Simulation summary

According to r2SCAN+rVV10//rev-vdW-DF2, the reaction Ni(cyclo[C(CHCH3)CHCHCHCH])* → Ni* + cyclo[C(CHCH3)CHCHCHCH]* on Ni-terminated δ-Ni2Si(100) (axes b < a < c) precovered with 15.3 Si per nm² (surface cell area 1.05 nm²) (remark: the same calculation in rev-vdW-DF2 missed its lab check on clean surfaces' barriers; the saddle has no imaginary mode on a rigid slab; DFT didn't follow the whole path; the saddle is mainly another motion than the bond's breaking) has a reaction barrier measured from the adsorbed reactant of 0.81 eV and a transition-state energy relative to the separately adsorbed products of 0.71 eV. At the rev-vdW-DF2 level, SiCl4(ad) → SiCl3(ad) + Cl(ad) on Ni/Si-terminated NiSi(111) precovered with 7.8 × 10¹⁴ Ni atoms/cm² (surface cell area 1.16 nm²) (remark: this method missed its lab check on clean surfaces' barriers; DFT didn't follow the whole path) shows a reaction barrier measured from the adsorbed reactant of 0.12 eV and an apparent activation barrier, referenced to the gas-phase reactant of -0.75 eV.